Simulation summary

| compound | symmetry | system | functional | remark | result |
|---|---|---|---|---|---|
| monoclinic HfO2 | P21/c | C on O's site next to Sc on Hf's site, charge +2, at a 3-fold site of O, C1 symmetry | PBEsol at r2SCAN's lattice | - | length of the shortest C–O bond at the defect center 1.367 Å |
| α-cristobalite SiO2(101) with OSiMe3 and OH coverages of 2.4 and 2.4 nm⁻² | - | C atom (in a molecule with no bond to the surface; bonded to O and 2 C; one of 2 alike) of intact adsorbed acetylacetone (enol), coverage 0.61 per nm² | r2SCAN+rVV10 | one of several forms of this termination; at best metastable, as a reacted form is lower | d(C–O) 1.27 Å; shortest C–C bond 1.42 Å; longest C–C bond length 1.48 Å; height z (z = 0 at the top heavy atom of the adsorbate-free surface) -0.5 Å |
| amorphous Si3N4 slab terminated by NH2 (4.3 nm⁻²) and NH (4.3 nm⁻²) | - | C atom (in C6MoO6; bonded to O and Mo; 4.0 Å above the adsorbate-free surface's top heavy atom) of reacted Mo(CO)6 (turned into C6H2MoNO6 (with NH2 from the slab, on Si)), coverage 0.86 per nm² | r2SCAN+rVV10 | one small patch, and a learned potential made the glass; the surface is metastable, as it has a lower form; other products may be lower | d(C–O) 1.15 Å; d(C–Mo) 2.04 Å |
| clean Ru(0001) | - | C atom (in C8H8O2Ru; bonded to O and Ru, and to 3 Ru of the surface; one of 2 alike) of reacted tricarbonyl(1,3-cyclohexadiene)ruthenium (split into C8H8O2Ru (on Ru) and CO (on Ru)), coverage 0.99 per nm² | r2SCAN+rVV10 | other products may be lower | d(C–O) 1.24 Å; d(C–Ru) 2.01 Å; shortest C–Ru_surf bond distance 2.13 Å; longest C–Ru bond length to the surface 2.37 Å; height z (z = 0 at the top heavy atom of the adsorbate-free surface) 1.7 Å |
| (111) surface of iridium with 25% of its fcc hollows occupied by oxygen in a 2×2 superstructure | - | C atom (in CO; bonded to O, and to Ir of the surface) of reacted CoCp(CO)2 (split into C6H5CoO (on Ir) and CO (on Ir)), coverage 0.98 per nm² | r2SCAN+rVV10 | other products may be lower | d(C–O) 1.15 Å; adsorbate–substrate bond distance d(C–Ir) 1.83 Å; height z (z = 0 at the top heavy atom of the adsorbate-free surface) 0.8 Å |
| p(2×1)-O/Mo(110) (0.5 ML, threefold hollow) | - | C atom (in C8H8O2Ru; bonded to O and Ru, and to 3 Mo of the surface) of reacted tricarbonyl(1,3-cyclohexadiene)ruthenium (split into C8H8O2Ru (on Mo and O) and CO (on Mo)), coverage 0.89 per nm² | r2SCAN+rVV10 | other products may be lower | d(C–O) 1.25 Å; d(C–Ru) 1.92 Å; shortest C–Mo_surf bond distance 2.14 Å; longest C–Mo bond length to the surface 2.67 Å; height z (z = 0 at the top heavy atom of the adsorbate-free surface) 0.6 Å |
| clean amorphous InGaZnO4 surface | - | C atom (bonded to O and W, and to O of the surface) of intact adsorbed W(CO)6, coverage 0.86 per nm² | r2SCAN+rVV10 | one small patch, and a learned potential made the glass; a bond of the surface opens | d(C–O) 1.26 Å; d(C–W) 2.28 Å; adsorbate–substrate bond distance d(C–O) 1.31 Å; height z (z = 0 at the top heavy atom of the adsorbate-free surface) 0.2 Å |
| Si(100)-(2×1):H,NH2 with one of each on every dimer and all NH2 along the same edge of the row | - | C atom (in CO; bonded to O, and to N and Si of the surface) of reacted CO (turned into CH2NO (with NH2 from the slab, on Si)), coverage 0.85 per nm² | r2SCAN+rVV10 | other products may be lower | d(C–O) 1.23 Å; adsorbate–substrate bond distance d(C–N) 1.34 Å; adsorbate–substrate bond distance d(C–Si) 1.94 Å; height z (z = 0 at the top heavy atom of the adsorbate-free surface) 0.2 Å |